r2SCAN meta-GGA run on monoclinic Dy2CoMnO6 [P21/m] finished: density = 8.20 g/cm³, energy above competing phases = 19 meV/atom
r2SCAN+U run on monoclinic K2NiMnCl6 [P21/c] finished: energy of formation = -1.7 eV/atom
PBEsol+DMFT at 600 K run on tetragonal Ba2CoTaO6 [I4/mmm], double counting: following, kelvin: 600 finished: magnetic ions' share of the states at the poorer edge of the gap by DMFT, taken as 0 if there is no gap or a wide band sets it = 40 %
HSE06 hybrid DFT run on monoclinic YPaBr8 [P2/c] finished: calculated band gap = 3.4 eV
r2SCAN meta-GGA run on LaNiIn2 [Cmcm] finished: shear modulus = 29 GPa, Young's modulus = 76 GPa
r2SCAN+rVV10 run on rhombohedral PaO2F [R-3m] finished: net moment = 0.0 μB/atom
r2SCAN+U run on rhombohedral CoOsF6 [R-3] finished: density = 5.94 g/cm³
r2SCAN+rVV10 run on monoclinic NaGe [C2/c] finished: density = 3.33 g/cm³, energy above competing phases = -74 meV/atom, cohesive energy = 2.81 eV/atom; vs lab value: NaGe (monoclinic, P21/c): density = 3.14 g/cm³ (X-ray density)
r2SCAN+D4 run on rhombohedral Au3AsSe3 [R3c] finished: volume = 24 Å³/atom
r2SCAN meta-GGA run on O3-NaVO2 finished: calculated least direct gap = 0.47 eV
r2SCAN+rVV10 run on orthorhombic Ti6Os2Zn [Fmmm] finished: density = 8.82 g/cm³, cohesive energy = 5.78 eV/atom, states at Fermi level = 0.668 per eV per atom
HSE06 hybrid DFT run on cubic NaLiBa2H6 [Fm-3m] finished: calculated least direct gap = 3.15 eV
r2SCAN meta-GGA run on tetragonal SrFeRhAs2 [I-4m2] finished: volume = 20 Å³/atom
HSE06 hybrid DFT run on monoclinic CsYW2O8 [P2/c] finished: energy of formation = -2.6 eV/atom
r2SCAN meta-GGA run on cubic PaNH2 [Fm-3m] finished: density = 11.77 g/cm³, cohesive energy = 4.54 eV/atom, states at Fermi level = 0.23 per eV per atom
r2SCAN meta-GGA run on hexagonal AgC [P-6m2] finished: calculated least direct gap = 2.21 eV
r2SCAN meta-GGA run on Na8Pd9Pb3 [R-3m] finished: volume = 20 Å³/atom
DFT (PBE) run on 4Hb-TaSe2 [P63/mmc] finished: energy of formation = -0.8 eV/atom
r2SCAN meta-GGA run on RbOH [Pbcm] finished: volume = 17 Å³/atom
r2SCAN+rVV10 run on orthorhombic PbSe [Cmcm] finished: exfoliation energy = 28.9 meV/Å², exfoliation energy without the dispersion term = 12.4 meV/Å²
r2SCAN+rVV10 run on Tl2CN2 [P-3m1] finished: net moment = 0.0 μB/atom
HSE06 hybrid DFT run on triclinic AcICl3 [P-1] finished: calculated least direct gap = 2.90 eV
r2SCAN+rVV10 run on KCu2F6 [Ima2] finished: largest atomic moment = 0.98 μB, magnetisation = 0.00 T, size of the spin polarisation at Fermi level = 4 %, lead of parallel spins over the best other order = -50.5 meV per magnetic atom
DFT (PBE) run on ScVCo2Sb2 [I-42d] finished: energy of formation = -0.5 eV/atom